When orthorhombic AlInTi4N2 in Pmma is calculated with r2SCAN meta-GGA, the net magnetization is 0.00 μB/atom.